Simulation summary

Calculations on MgIn2S4 (P-3m1) with r2SCAN yield a density of 3.72 g/cm³, an energy above competing phases of 26 meV/atom and a cohesive energy of 3.64 eV/atom. As measured, MgIn2S4 (spinel, Fd-3m) has a density of 4.132 g/cm³ (X-ray density).
Calculations on LiTl2YCl6 (Fm-3m, cubic) with r2SCAN yield an energy of formation of -2.0 eV/atom.
With r2SCAN+rVV10, we obtain for BaIr2P2 (I4/mmm) a width of the hyperbolic range of photon energy of 0.00 eV, a chroma C* of 7, a lightness L* of 68, a redness a* of 0.00, a yellowness b* of 6 and a least plasma energy over polarisations of 4.20 eV.
Calculations on RuSbTe (P21/c, monoclinic) (temperature: 300) with Boltzmann equation in PET-MAD, on a structure that the potential relaxed and DFT didn't yield a share of the lattice thermal conductivity that is tunnelling between modes at 300 K by the Boltzmann equation in a learned potential of 1 %, a share of the heat-carrying phonons' scattering that is by four-phonon collisions at 300 K by the Boltzmann equation in a learned potential of 4 % and a free path beyond which half of the heat is carried at 300 K by the Boltzmann equation in a learned potential of 80.5 nm.
With r2SCAN, we obtain for Sr2CuInO3S (P4/nmm) a density of 5.55 g/cm³, an energy above competing phases of 68 meV/atom and a cohesive energy of 4.72 eV/atom.
Calculations on NaAlTe2 (I4/mcm, tetragonal) with HSE06 with spin-orbit coupling yield a theoretical band gap of 1.9 eV.
With an independent-particle absorption spectrum (r2SCAN+rVV10, shifted to G0W0's gap), we obtain for rhombohedral BaTiO3 (R3m, rhombohedral) (gap: G0W0, wavelength: 589, thickness: 500) a theoretical height of the onset of absorption above the band gap of 0.36 eV, a refractive index at 589 nm of 2.27 and a birefringence at 589 nm of 0.066. Measurements on BaTiO3 (P4mm) find a refractive index of 2.4 (average) and a size of the birefringence of 0.07 (single crystal).
With r2SCAN+rVV10, we obtain for LaLuBiO2 (C2/m, monoclinic) a density of 8.79 g/cm³, an energy above competing phases of 31 meV/atom, a cohesive energy of 6.34 eV/atom and a states at Fermi level of 0.06 per eV per atom.
Calculations on fergusonite LuNbO4 (C2/c, monoclinic) with HSE06 yield an energy of formation of -3.3 eV/atom.
Calculations on NiZrSe2 (P3m1, trigonal) with r2SCAN+rVV10 yield a net moment of 0.0 μB/atom.
Calculations on Th3TlC (Pm-3m, cubic) with r2SCAN yield a net moment of 0.0 μB/atom.
With r2SCAN+rVV10, we obtain for Nb9Pd (R-3m, rhombohedral) a mean absorption of a small sphere in water from 700 to 1350 nm of 2.6 μm² per μm³ and a mean absorption of a small sphere in water from 400 to 700 nm of 12.6 μm² per μm³.
With r2SCAN, of the electrons alone, at long wavelengths, we obtain for NaSr3BiO6 (R-3c, rhombohedral) a refractive index of 1.921 and a birefringence of 0.036.
Calculations on chalcopyrite CdGeAs2 (I-42d) with r2SCAN+D4 yield a density-of-states mass of the electrons of 0.03 mₑ, an electrons' least distance to the next band, among the states near their edge of 1.22 eV, an electron mass in the lightest direction of 0.02 mₑ, an electron mass in the heaviest direction of 0.04 mₑ, an electrons' distance to the next band at their edge of 1.31 eV and a density-of-states mass of the holes of 0.24 mₑ. Experiment gives CdGeAs2 (I-42d) an electron mass of 0.035 m_e (chalcopyrite, 300 K).
Calculations on Na3SnSb3Te7 (R3, rhombohedral) with r2SCAN+rVV10 yield a net moment of 0.0 μB/atom.
Calculations on CuGaAl (P4mm) with linear response in r2SCAN yield an electron-phonon coupling λ of 0.30.